DFT results

IrRhO4 (Cmmm) / WC (remark: doubtful: it includes the strain energy of another functional's geometry) / RhO2–IrO2 mixing energy (P42/mnm endmembers as reference): -22.81 meV per atom
Ta2O5 (Cmmm) / RPBE / formation enthalpy: -2.73 eV per atom; vs observed: Ta2O5 (phase not stated): formation enthalpy = -2020 kJ/mol, or -2.99 eV/atom